DFT results

| Compound | Space group | Case | Functional | Remark | Result |
|---|---|---|---|---|---|
| AgMn2InTe4 | I-42m | +1.5% (001) biaxial strain | DFT (PBEsol) | - | lowest q = 0 optical phonon frequency ν_opt (minus sign if imaginary) 36.49 1/cm |
| ScCoIr2B2 | Cccm | - | PET-OMat-S (machine-learned potential) | - | lowest q = 0 optical phonon frequency ν_opt (minus sign if imaginary) 40.75 1/cm |
| MoNbW2C2 | Pm | - | SevenNet-0 (machine-learned potential) | - | lowest q = 0 optical phonon frequency ν_opt (minus sign if imaginary) 100.3 1/cm |
| Th2NAsO | P3m1 | - | DFT (PBEsol) | - | lowest q = 0 optical phonon frequency ν_opt (minus sign if imaginary) 93.13 1/cm |
| Ba2MgH6 | P-3m1 | - | DFT (PBEsol) | - | lowest q = 0 optical phonon frequency ν_opt (minus sign if imaginary) 101.6 1/cm; direction-averaged optical dielectric constant 5.193; orientationally averaged refractive index in the long-wavelength limit 2.279; birefringence Δn (n_e − n_o) 0.040 |
| LaNaOS | P4/nmm | - | SevenNet-l3i5 (machine-learned potential) | - | lowest q = 0 optical phonon frequency ν_opt (minus sign if imaginary) 58.97 1/cm |
| Ti2TaAl3 | Cmmm | - | PET-MAD-S 1.6 (machine-learned potential) | - | lowest q = 0 optical phonon frequency ν_opt (minus sign if imaginary) 183.8 1/cm |
| In3Al2N4As | R3m | -2% biaxial strain in the (10-10) plane | PET-OMat-S (machine-learned potential) | - | lowest q = 0 optical phonon frequency ν_opt (minus sign if imaginary) 40.31 1/cm |
| ZnHg4SSeTe3 | Cm | - | Stillinger-Weber (force field) | - | lowest q = 0 optical phonon frequency ν_opt (minus sign if imaginary) 34.97 1/cm |
| ZrPt3B | Pm-3m | - | optB88-vdW | - | lowest q = 0 optical phonon frequency ν_opt (minus sign if imaginary) -117.0 1/cm |
| dicalcium cuprate | Immm | +1% (100) biaxial strain | CHGNet 0.3.0 (machine-learned potential) | - | lowest q = 0 optical phonon frequency ν_opt (minus sign if imaginary) 121.1 1/cm |
| Mg2Zn3Te5 | I-4m2 | - | DFT (r2SCAN) | - | lowest q = 0 optical phonon frequency ν_opt (minus sign if imaginary) 35.05 1/cm |
| potassium hexafluorotantalate | R-3 | - | DFT (r2SCAN) | - | lowest q = 0 optical phonon frequency ν_opt (minus sign if imaginary) 13.47 1/cm; direction-averaged optical dielectric constant 1.684; orientationally averaged refractive index in the long-wavelength limit 1.298; birefringence Δn (n_e − n_o) 0.000 |
| α′-Ag3In | Pm-3m | -0.5% uniaxial strain along [111] | DFT (PBEsol) | doubtful: the k-mesh, or the interpolation on it, may be too coarse | lowest q = 0 optical phonon frequency ν_opt (minus sign if imaginary) 97.14 1/cm |
| aluminum monoxycarbide | P-4m2 | - | DFT (r2SCAN) | - | lowest q = 0 optical phonon frequency ν_opt (minus sign if imaginary) 310.1 1/cm; direction-averaged lattice contribution to the thermal conductivity at 300 K 54.19 W m⁻¹ K⁻¹; phonon thermal conductivity perpendicular to the c-axis at 300 K 61.71 W m⁻¹ K⁻¹; Tr(κ_L)/3 at 300 K with zero isotopic mass variance 54.31 W m⁻¹ K⁻¹ |
| Ca2MnO2Cl2 | I4/mmm | - | r2SCAN+rVV10 | - | lowest q = 0 optical phonon frequency ν_opt (minus sign if imaginary) 86.46 1/cm |